DFT results

At the GGA-PBEsol level, BaBiCa in #129 shows a B0 of 27 GPa.
According to r2SCAN meta-GGA, the (110) face of AlIn₃Pd₄ in #123 (t_film = 4.4 Å) has a ⟨dNN⟩ of 2.700 Å, a film thickness (nucleus to nucleus) of 2.553 Å and a shortest interatomic contact of 2.538 Å.
According to HSE06 hybrid DFT, the (010) face of Ca₂MgN₄W in #31 (t_film = 12.8 Å) has a computed smallest valence-to-conduction band gap at the same k-point of 2.425 eV.
At the HSE06 hybrid DFT level, the (100) face of Ir₃Rh in #139 (t_film = 9.5 Å) (remark: doubtful: it includes the strain energy of another functional's geometry) shows a surface formation energy of 3.20 J m-2.
At the r2SCAN+rVV10 level, Sc5FeZn4 in P4/mmm shows a N(E) within ~0.4 eV of EF of 0.688 states/eV per atom.
At the GGA-PBEsol level, Au₃BiCa₂ in #191 (remark: doubtful) shows a N(E) within ~0.4 eV of EF of 0.365 states/eV per atom.
According to DFT-LDA, the (010) face of Cd₂OS in #8 (t_film = 3.9 Å) (remark: doubtful: it includes the strain energy of another functional's geometry) has a surface formation energy of 0.55 J m-2.
According to GGA-PBEsol, Cd2Ge2P3As in C2 has a B0 of 70 GPa.
According to GGA-PBEsol, the (100) face of O₃TiTl₂ in #62 (t_film = 12.6 Å) has a CBM depth below vacuum of 3.12 eV.
According to GGA-PBEsol, BaCaHgBi2 in Cmc21 (remark: without LO-TO splitting) has a maximum zone-center phonon frequency (no LO-TO splitting) of 200 cm⁻¹.
According to r2SCAN meta-GGA, the neutral V_Pb defect in CdPbRb₂ in #63 (32-site supercell) (remark: doubtful: the moment doesn't fit the electron count, so bands are partly filled on this k-mesh) has a total spin moment per cell of 0.730 Bohr magnetons and a largest atomic spin magnetic moment of 0.038 Bohr magnetons.
At the GGA-PBEsol level, MoSb₄V in #8 shows a N(E) within ~0.4 eV of EF of 0.523 states/eV per atom.
At the HSE06 hybrid DFT level, the (100) face of Hg₄MgSTe₄ in #119 (t_film = 9.1 Å) shows a computed band gap Eg of 1.27 eV.
At the r2SCAN+rVV10 level, the Ni_Fe defect in monoclinic AsFeO₄ (on 1 of 8 sublattice sites) (remark: not the ground state; doubtful: it includes the strain energy of another functional's geometry) shows a ΔE_sub of 2.40 eV.
At the DFT-LDA level, the As_Se defect in Cu₂HgSeSnTe₃ in #8 (on 1 of 4 sublattice sites) (remark: doubtful: it includes the strain energy of another functional's geometry) shows a ΔE_sub of 0.70 eV.
According to PET-OMat-S (machine-learned potential), the (100) face of CoFeSi₂Sr in #119 (t_film = 9.9 Å) has a surface formation energy of 1.55 J m-2.